Computed values

Calculations on a complex of a substitutional In impurity and interstitial O in Si-I (charge +1, Cs symmetry, atom: the defect's O, with 2 Si as neighbours) with r²SCAN (remark: the structure may be metastable in r2SCAN) yield an Einstein frequency along the stiffest axis (all other atoms fixed) of 856 cm⁻¹, an Einstein wavenumber along the intermediate principal axis (all other atoms fixed) of 306 cm⁻¹ and an Einstein-oscillator wavenumber ν̃_E for one atom vibrating along its axis of smallest force constant in an otherwise rigid lattice of 186 cm⁻¹. Calculations on the etch reaction NiCl2(s) + 2 CF3COOH(g) → Ni(CF3COO)2(g) + 2 HCl(g) of NiCl$_{2}$(s) in R-3m with ωB97M-V//r²SCAN+rVV10 (remark: only r2SCAN+rVV10 has a lab check's verdict; another spin state is close in energy) yield an overall reaction energy, normalised to the number of atoms removed of 2.94 eV. With ωB97M-V//ωB97X-D3(BJ), we obtain for gaseous SiEt(NMe2)2 (name: bis(dimethylamido)(ethyl)silicon) an E(cation//cation) − E(cation//neutral) of -1.31 eV and an anion relaxation energy (E$_{relaxed}$ − E$_{neutral}$ geometry) of -0.74 eV. Calculations on hydrolysis of the Si–N bond in the silicon nitride cluster model Si(NH$_{2}$)$_{2}$F-NHSiH$_{3}$ by water in aqueous solution (1 further explicit water, in pure water, associative path) with PBE0-D3(BJ)/SMD//B3LYP-D4 (remark: this method missed its lab check; the change with temperature is unreliable; ωB97M-V's Si-N barriers are far below those from measured etch rates) yield a log₁₀(k$_{TST}$/s⁻¹) per bond (pure H₂O, 80 °C) of 2.0 and a log₁₀(k$_{TST}$/s⁻¹) per bond (pure H₂O, 160 °C) of 2.5. Calculations on the gas-phase dissociation iPrNH2 → CH3CHNH2 + CH3 (parent molecule: isopropylamine) with r²SCAN-D4//ωB97X-D3(BJ) (remark: not checked against measurements) yield a ΔE$_{diss}$(0 K) of 3.10 eV. Calculations on C on O's site next to interstitial H in beta-Ga2O3 in C2/m (charge -1, at a 3-fold site of O, Cs symmetry, local vibrational mode: the 2nd highest of 4, a bend or wag of H across its bond to C) with RPBE at r²SCAN's lattice yield a wave number within the harmonic approximation of 915 cm⁻¹. Calculations on Ir1 Zr1 in Cmcm ((011) surface orientation, [100] transport direction, no grain boundaries, purely diffuse surface scattering) with r²SCAN + a Boltzmann size-effect model (remark: not checked against measurements; its bulk resistivity comes from a calculation that missed its lab check) yield a square-wire resistivity at 295 K and 5 nm linewidth of 14.3 μΩ-cm, a square-wire resistivity at 295 K and 10 nm linewidth of 11.1 μΩ-cm and a square-wire resistivity at 295 K and 20 nm linewidth of 9.33 μΩ-cm. Calculations on the etch step (*Si)GeH3 + *Si-H → *Si + *Si + GeH4(g) (GeH4 leaving, with a neighbour's H; once the site has reacted with 2 H2) on Si$_{0.5}$Ge$_{0.5}$(100)-2×1 with one H saturating the dangling bond of each dimer atom (reacting Ge initially has nearest neighbors H at 1.53, 1.53 and 1.54 Å and Si at 2.39 Å and loses its bond to the one at 2.39 Å, 1.22 nm² cell) with HSE06-D3(BJ)//r²SCAN+rVV10 (remark: its k-points omit Γ, so the gap may be too wide; one random arrangement of the alloy) yield a calculated electronic gap of the starting thin slab model, counting surface states of 2.19 eV, a vacuum-aligned HOMO level of the starting slab of -5.31 eV, a position of the slab's lowest empty level prior to reaction, with the vacuum level set to zero of -3.12 eV and a calculated electronic gap of the thin slab model at the TS geometry, counting surface states of 1.02 eV. With transition-state theory on PBE0-D3(BJ), we obtain for the gas-phase reaction Si(NHMe)4 → SiH(NHMe)3 + HN=CH2 (remark: not checked against measurements) a log10[k∞(200 °C)/s⁻¹] of -23.0, a log10[k∞(300 °C)/s⁻¹] of -16.7 and a log10[k∞(400 °C)/s⁻¹] of -12.3. With rev-vdW-DF2, we obtain for the bond-breaking step that turns adsorbed CNH$_{2}$ into adsorbed CNH plus hydrogen adatom on Al/Ir-terminated IrAl(110) a length of the breaking N-H bond in the transition state of 1.23 Å, an absolute value of the transition-state imaginary frequency, frozen slab of 947 cm⁻¹, a net charge on the adsorbate at the saddle point (Bader partitioning) of -0.16 e and an E$_{ZPE}$(TS) − E$_{ZPE}$(IS) of -0.19 eV. With RPBE on r²SCAN geometries, we obtain for one impact of a neutral 4 eV Xe atom on clean Pt(111) (configuration of maximum force on the projectile, approach at 45° from perpendicular, extrapolated incoming path passing two first-layer Pt atoms at 1.53 and 1.54 Å, target temperature 0 K) (remark: not checked against measurements; one trajectory, not a mean) a potential energy change ΔE$_{pot}$ from the resting slab and far-off projectile of 2.30 eV. With PBE0-D3(BJ)//ωB97X-D3(BJ), we obtain for gas-phase IrCl⁺ production via e⁻ + IrCl(PF$_{3}$) → IrCl⁺ + PF$_{3}$ + 2e⁻ (remark: not checked against measurements) a 0 K thermochemical threshold energy of 11.51 eV. Calculations on the surface reaction MoO(OH)* + H* ⟶ MoO* + H$_{2}$O* on the Mo(321) slab with rev-vdW-DF2 (remark: this method puts whole depositions too far uphill) yield a reaction energy relative to isolated adsorbed species, without coadsorbate interactions of 1.25 eV. With r²SCAN+rVV10 with PBEsol's Born charges and ε∞, we obtain for anatase TiO2 with 4 Al for Ti and 2 O vacancies in 16 formula units (lowest arrangement found, stress-free, space group P-1, the ideal anatase cell's axes a ≤ b, single domain at 0 K and fixed strain) (remark: this method missed its lab check; a lower form of the anatase cell exists) an average static dielectric constant of 18.6, a static dielectric tensor component ε$_{aa}$ of 17.5, a total (electronic + ionic) dielectric constant along b of 21.1 and a static dielectric constant along c of 17.3. Calculations on the reaction HCl* → Cl* + H* on Si-terminated tetragonal MoSi2(112) precovered with 3.2 CH per nm² (1.24 nm² cell) with harmonic transition-state theory on RPBE//rev-vdW-DF2 yield a lg(k$_{fwd}$/s⁻¹) at 200 °C of 11.5, a lg(k$_{fwd}$/s⁻¹) at 300 °C of 11.5, a lg(k$_{fwd}$/s⁻¹) at 400 °C of 11.5 and a log10(k$_{rev}$/s⁻¹) at 300 °C, per site at unit coverages of -5.2. With transition-state theory on PBE0-D3(BJ), we obtain for the gas-phase reaction GaMe2(vinyl) → GaHMe2 + C2H2 (remark: not checked against measurements) a log10[k∞(200 °C)/s⁻¹] of -11.3, a log10[k∞(300 °C)/s⁻¹] of -7.0 and a log10[k∞(400 °C)/s⁻¹] of -4.0. Calculations on an isolated pair of neutral Sr and Tc atoms (lowest electronic state found, head-on collision, by centre-of-mass energy) with scalar-relativistic LDA (remark: not checked against measurements) yield a minimum internuclear distance at a collision energy of 1 eV of 1.827 Å, a minimum internuclear distance at a collision energy of 3 eV of 1.736 Å, a minimum internuclear distance at a collision energy of 10 eV of 1.577 Å, a minimum internuclear distance at a collision energy of 30 eV of 1.383 Å, a minimum internuclear distance at a collision energy of 100 eV of 1.133 Å and a minimum internuclear distance at a collision energy of 300 eV of 0.903 Å. With transition-state theory on rev-vdW-DF2//r²SCAN+rVV10, we obtain for the reaction N-H* + SiMe3(NMe2) → N-SiMe3* + HNMe2 (SiMe3(NMe2) = (dimethylamino)trimethylsilane) on amorphous Si$_{3}$N$_{4}$ with F and NH surface densities of 4.3 and 4.3 nm⁻², respectively (cell footprint 1.16 nm², gas pressure set to 10 Pa) (remark: this method missed its lab check on sticking probabilities; its edge-sharing tetrahedra may be unusually reactive; one patch of a glass that a learned potential made; the slab has a lower form) a lg(r$_{net}$ / s⁻¹) per site, competing pathways excluded, T = 150 °C of -8.6, a lg(r$_{net}$ / s⁻¹) per site, competing pathways excluded, T = 250 °C of -7.4, a lg(r$_{net}$ / s⁻¹) per site, competing pathways excluded, T = 350 °C of -6.5 and a lg(r$_{net}$ / s⁻¹) per site, competing pathways excluded, T = 450 °C of -5.9. With DFT-LDA, we obtain for the polar Pca2₁ phase of ZrO$_{2}$ with 6.25 cat.% Mn and compensating vacancies on 3.12% of O sites (cell and ions relaxed to zero stress, single Zr$_{30}$Mn$_{2}$O$_{62}$ SQS cell, single-domain state, 1 along the long axis, 3 along P measured from the fluorite phase) (remark: not checked against measurements) a C11 of 357 GPa, a C22 of 360 GPa, a C33 of 362 GPa, a C23 of 129 GPa, a C13 of 121 GPa and a C12 of 149 GPa. With PBE0-D3(BJ)/SMD//B3LYP-D4, we obtain for the reaction of Ga(OH)F(H$_{2}$O)–OGa(OH)$_{2}$(H$_{2}$O) (model compound for Ga$_{2}$O$_{3}$) with HF and the H$_{3}$O⁺ ion that cleaves the Ga–O linkage in water (3 additional explicit water molecules, 1 M preassociated etchant, incoming ligand binds to the metal first) (remark: this method missed its lab check; the change with temperature is unreliable; the metal has fewer neighbors than in many solids, so may react far more easily than its film; the metal may hold too few waters; ωB97M-V's barriers on metals are below measured ones; forms with a further bridge, which can be much lower, were left out) a log10 of the reaction rate per bond in 1/s from the Eyring equation at 80 °C with the preassociated etchant complex at 1 M of 6.9. With ωB97X-D3(BJ), we obtain for gaseous InMeCl2 (name: dichloro(methyl)indium) a Hirshfeld charge on In of 0.64 e, a q$_{Hirshfeld}$(CH₃) of -0.10 e and a Hirshfeld charge per Cl atom of -0.28 e. Calculations on skutterudite RhP$_{3}$ (after r2SCAN structural relaxation) with LAK + Boltzmann transport with a constant mean free path (remark: not checked against measurements; its Fermi surface is small, so slight doping could change this greatly) yield an orbital MR (B ⊥ I, Bλ = 100 T nm, three-axis average) of 2.9 %, an orbital MR (B ⊥ I, Bλ = 1000 T nm, three-axis average) of 170 %, a longitudinal orbital magnetoresistance Δρ/ρ at Bℓ = 100 T nm, averaged over three axes of 0.28 % and a longitudinal orbital magnetoresistance Δρ/ρ at Bℓ = 1000 T nm, averaged over three axes of 3.9 %. Calculations on a Ga atom (neighbours O at 1.86, 1.86, 1.89 and 1.98 Å; nearest metal Ga at 2.98 Å; 2.1 Å from the defect) at an O vacancy (charge +1; the missing O was bonded to 1 In and 2 Ga; nearest metals In at 2.1 Å, Ga at 2.1 Å, Ga at 2.8 Å, Ga at 3.2 Å and Ga at 3.3 Å) in amorphous phase of In-Ga-Zn-O with 1:3:2 cation stoichiometry with r²SCAN (remark: not checked against measurements; a learned potential made the glass; it may ionize in a larger cell; this method's Ga and In couplings were 30 to 70% too small in two measured radicals; the isotropic part lacks core polarization; this form is never the stable one in HSE06) yield an A$_{iso}$(⁶⁹Ga) of 206 MHz, a ⁶⁹Ga principal hyperfine coupling (smallest in magnitude) of 197 MHz, an intermediate-magnitude principal value of the ⁶⁹Ga hyperfine tensor of 198 MHz and a ⁶⁹Ga HFC tensor principal value of greatest magnitude of 224 MHz. With r²SCAN ΔSCF on r²SCAN+rVV10 geometries, we obtain for a surface Ru atom (bonded to 9 Ru, and to 2 C of the adsorbate; 0.1 Å above the adsorbate-free surface's top heavy atom; one of 2 alike) beside intact adsorbed 3-hexyne on clean Ru(0001) (adsorbed at an areal density of 0.99/nm²) (remark: its lab check passed, but had no case like this) a Ru 3d5/2 binding energy (referenced to the Fermi level, calibrated to one measured line) of 279.83 eV, a Ru 3d5/2 CLS relative to the substrate component of -0.16 eV, an initial-state contribution to the Ru 3d5/2 core-level shift relative to the substrate peak of -0.14 eV and a Ru 3d5/2 XPS shift due to final-state effects, measured from the substrate's own peak of -0.02 eV.